Al7BN8 (space group Cm), C on Al's site, an ordered alloy, on the 4b site with 4 N neighbours at a mean 1.90 Å / DD-RSH-CAM / d_min(C–N), q = -5: 1.49 Å / Δr(C) from the lattice site, q = -5: 1.77 Å